amorphous InGaZnO4, Zn atom (bonded to 4 O; 3.97 Å from the defect) at an O vacancy holding one H (charge +1; as H on metal; the missing O was bonded to 2 In, 1 Ga and 1 Zn; nearest metals In at 2.0 Å, Zn at 2.1 Å, Ga at 2.2 Å, In at 2.8 Å and Zn at 3.2 Å) by r²SCAN (remark: not checked against measurements; a learned potential made the glass; without the cell's charged background, about 0.2 eV higher per unit of positive charge; with the core hole its sign may differ) -> initial-state contribution to the Zn 1s binding energy shift from the average over Zn atoms in the defect-free film 0.41 eV, change in the atom's initial-state Zn 1s binding energy on introducing the defect 0.05 eV